Computed values

A F substitutional on O (F_{O}) in GaInZnO4 (R3m) (ordered model, (1 Ga + 3 Zn)-coordinated O site, charge +1, no free-carrier scattering, averaged over directions) was studied in r²SCAN + T-matrix and Boltzmann transport (remark: this method missed its lab check on dopants that give free carriers; the defect's scattering is probably a little low; the real, disordered material conducts heat much less well), where its n_defect for a 10% reduction in κ_L at 300 K equals 6.8e+19 cm^-3.